Computed values

compound; symmetry; case; theory; remark; result
IrMgO4; P21/c; -; DFT-r2SCAN; -; average DOS within approximately ±0.4 eV of the Fermi level 0.640 states/eV per atom
Sn3Mg4Ba2Ge; C222; Ag_Mg defect (site 3 of 3), 1 in 12; DFT-PBEsol; -; substitution energy 0.3 eV
SnTi3H; Pm-3m; -; r²SCAN+SOC; -; average DOS within approximately ±0.4 eV of the Fermi level 0.945 states/eV per atom
Zn4Pd5Zr; P4/mmm; In_Zn defect (site 2 of 2), 1 in 16; DFT-r2SCAN; -; average DOS within approximately ±0.4 eV of the Fermi level 0.425 states/eV per atom
AcLiSbH; P3m1; neutral v_H defect, 32-atom cell; DFT-PBEsol; doubtful; "total spin moment per cell 0.222 μ_B; highest spin magnetic moment among all atomic sites 0.008 μ_B"
Al5InBa5; P-6m2; -; DFT-r2SCAN; -; "lattice parameter a 6.076 angstrom; unit-cell parameter c 11.36 angstrom"
W2TaS4Se2; -; Sb_Ta defect in a sheet, 1 in 5; DFT-r2SCAN; doubtful; workfunction 5.3 eV
AlFe5Mn2; I4/mmm; (100) face, 3.9 Å film; HISS; doubtful: it includes the strain energy of another functional's geometry; surface energy σ 1.0 J/m2
AlCoTaLi; F-43m; -; DFT-r2SCAN; -; "Hill shear modulus 113.0 GPa; Young's modulus (Voigt–Reuss–Hill average) 276.0 GPa; second-order elastic constant C11 286.4 GPa; second-order elastic constant C12 104.3 GPa; second-order elastic constant C44 130.5 GPa; Poisson's ratio (Hill) 0.221"
Ta2WMoSe8; P1; neutral Ta vacancy (site 1 of 2), 24-atom cell; TM; -; average DOS within approximately ±0.4 eV of the Fermi level 0.409 states/eV per atom
Hg3S2Se; P3m1; -; DFT-r2SCAN; -; ΔHf -0.2 eV/atom
PdCaSeO6; P312; -; DFT-PBEsol; -; bulk modulus B0 117 GPa
zinc cyanamide; I-42d; (110) face, 6.2 Å film; HISS; doubtful: the cells may differ in a second way, such as a distortion that only some of them made, so their differences needn't come from the stated change; theoretical lowest direct band-gap energy E_dir 5.995 eV
Ti3AsN; Cmcm; neutral v_As defect, 30-atom cell; OFR2; -; average DOS within approximately ±0.4 eV of the Fermi level 0.594 states/eV per atom
La3SnO3; P-1; As substituting for O (site 3 of 3), 1 in 12; DFT-r2SCAN; -; "lattice parameter a 4.100 angstrom; lattice constant b 7.596 angstrom; unit-cell parameter c 11.16 angstrom; ⟨d⟩ from the doped site to its 4 NNs 2.872 angstrom; relative change in mean atomic volume 3.624 %"
Mg6Bi2N; Fm-3m; (111) surface, 15.6 Å film; DFT-PBEsol; -; surface energy σ 0.6 J/m2
Nb2CN; P-6m2; O_N defect (site 2 of 2), 1 in 12; MACE-MPA-0 (machine-learned potential); -; substitution energy -0.9 eV
Pt2Si; I4/mmm; Sn substituting for Pt, 1 in 16; DFT-HSE06; doubtful; substitution energy 3.5 eV
WV2Si2; -; film, in (100) orientation,, about 10 Å thick (on the ordered crystal's own axes); rev-vdW-DF2; -; average DOS within approximately ±0.2 eV of the Fermi level 0.747 states/eV per atom
Al3Zn; C2/m; (010) face, 4.2 Å film; DFT-HSE06; -; average DOS within approximately ±0.2 eV of the Fermi level 0.313 states/eV per atom
Zn5PtY6; Cmmm; (010) face, 22.3 Å film; DFT-r2SCAN; -; "mean nearest-neighbor separation 2.994 angstrom; film thickness (nucleus to nucleus) 20.09 angstrom; shortest nearest-neighbor distance 2.882 angstrom"
In16Au2Ag5Ni; I222; -; DFT-HSE06; -; theoretical band gap Eg 0.0 eV
Ge3Si11; Cm; -; vdW-DF3-opt1; -; "theoretical largest Eg near the Fermi energy 0.522 eV; theoretical highest occupied to lowest unoccupied eigenvalue gap 0.522 eV"
2H-WS2; P63/mmc; Ba substituting for W, 1 in 8; r²SCAN+D3(BJ); -; substitution energy 6.6 eV
Ta2NiS6; -; neutral v_S defect (next to 1 Ni and 2 Ta) in a sheet, 27-atom cell, from the pure elements; DFT-HSE06; doubtful: it includes the strain energy of another functional's geometry; formation energy E_f 2.7 eV
Cd4Mg2S3Se3; P3m1; -; B1WC; -; "theoretical largest Eg near the Fermi energy 2.004 eV; theoretical highest occupied to lowest unoccupied eigenvalue gap 2.004 eV"
Cu2SrGeS4; P3221; neutral v_S defect (site 2 of 2), 24-atom cell, from the pure elements; mBEEF; doubtful: it includes the strain energy of another functional's geometry; formation energy E_f 2.0 eV
WNb2Si3Ge3; C2; -; r²SCAN+SOC; -; theoretical band gap Eg 0.0 eV
KGaCr2O8; C2/m; neutral O vacancy (site 1 of 3), 36-atom cell; DFT-HSE06; doubtful: differences from other cells or methods may come from unequal k-meshes, smearings or other settings; highest spin magnetic moment among all atomic sites 1.506 μ_B
LaPd2SbP; P4/nmm; (100) surface, 4.5 Å film; DFT-r2SCAN; -; average DOS within approximately ±0.2 eV of the Fermi level 0.506 states/eV per atom
CuIr2Zr2Hf; C2/m; -; DFT-r2SCAN; -; "average bond length from Zr to its 8 closest atoms 2.835 angstrom; average bond length from Hf to its 8 closest atoms 2.824 angstrom"
ZrHfCN; P4mm; neutral v_Hf defect (next to 4 C and 2 N), 48-atom cell, from the pure elements; DFT-PBEsol; -; formation energy E_f 6.4 eV